{"compound": "Al at the Σ3 (112)[1-10] coherent twin boundary in bcc W", "system": "replacing W, 2.71 solute atoms per nm²", "method": "r2SCAN meta-GGA", "min. Al-W interatomic distance, d_min [angstrom]": 2.71, "QTAIM (Bader) atomic charge of the Al solute [e]": 1.54, "increase in normal expansion over the pure, solute-free grain boundary [angstrom]": -0.04}